formula & symmetry & case & theory & remark & result \\
\hline
Pt$_{3}$Se$_{10}$Ti$_{2}$ & #12 & 2D sheet, 1-layer-thick film & HSE06+D3(BJ) & - & electron affinity 4.72 eV \\
InMg$_{2}$Ru & #194 & Cd replacing In (Cd$_{\mathrm{In}}$), substituted fraction x = 1/8 & LDA & doubtful: it includes the strain energy of another functional's geometry & substitution energy 0.60 eV \\
Mo$_{4}$NbW$_{2}$(100) slab & #69 & 7.9 Å thick film & HSE06 & doubtful: it includes the strain energy of another functional's geometry & surface energy 3.76 J/m² \\
B$_{4}$OsPu & #65 & - & r²SCAN & not the ground state & magnetic moment 0.80 μB per atom \\
As$_{4}$CdGeSiZn & #82 & - & HSE06 & - & volume 23.4 Å³ per atom \\
La2Ni3Ga2 & P21/m & - & HISS & - & density of states within about 0.4 eV of the Fermi level 0.465 states/eV per atom \\
Ni$_{3}$Pt(10$\bar{1}$0) slab & #166 & 6.0 Å thick film & MEAM (force field) & - & surface energy 1.76 J/m² \\
S$_{3}$Se$_{5}$Zn$_{8}$ & #160 & neutral vacant S site (Va$_{\mathrm{S}}$) (site 1 of 3), 48 atoms/cell & HSE06 & - & mean outward shift of the defect site's first shell of neighbours -0.186 Å; largest shift of a host atom 0.618 Å \\